{"formula": "hydrogen at the Σ5 [001](210) symmetrical tilt grain boundary in fcc aluminum", "case": "solute coverage 1.12 atoms/nm²", "xc": "RPBE", "remark": "the same calculation in r2SCAN missed its lab check", "strongest-binding-site segregation energy, relative to the most stable site in bulk Al (negative if bound) [eV]": -0.29}